- α-cristobalite SiO2(101) with 4.9 single silanols per nm², N atom (in C4H13N2Sn; bonded to 2 C and Sn; accepting an H bond from O; one of 2 alike) of the adsorbed product of the step O-Sn(NMe2)3* → O-SnH(NMe2)2* + MeN=CH2 (earlier: Sn(NMe2)4 binds at O-H and loses NMe2 as HNMe2), coverage 0.61 per nm²: HSE06 ΔSCF on r2SCAN+rVV10 geometries (remark: its lab check passed, but had no case like this; the product may have lower forms) N 1s binding energy (referenced to the vacuum level of the adsorbate-free surface, calibrated to one measured line) 404.58 eV
- β-Si₃N₄(0001) surface with 6.0 NH₂ and 6.0 NH groups per nm², N atom (in C4H15HfN4; bonded to H, N and Hf; accepting an H bond from N) of the adsorbed product of the step N-Hf(NMe2)3* + N2H4 → N-Hf(NMe2)2(NHNH2)* + HNMe2 (earlier: Hf(NMe2)4 binds at N-H and loses NMe2 as HNMe2), adsorption density 0.67 nm⁻²: r2SCAN ΔSCF on r2SCAN+rVV10 geometries (remark: its lab check passed, but had no case like this; the product may have lower forms) N 1s binding energy (referenced to the vacuum level of the adsorbate-free surface, calibrated to one measured line) 402.01 eV, ΔEB(N 1s) relative to the substrate line 1.59 eV, initial-state term of ΔEB(N 1s) relative to the substrate line 1.01 eV, ΔBE_final(N 1s) vs. substrate peak 0.58 eV
- clean Ru(0001), N atom (bonded to 2 N, and to Ru of the surface) of intact adsorbed benzotriazole, adsorption density 0.99 nm⁻²: r2SCAN ΔSCF on r2SCAN+rVV10 geometries (remark: its lab check passed, but had no case like this) N 1s binding energy (referenced to the Fermi level, calibrated to one measured line) 399.21 eV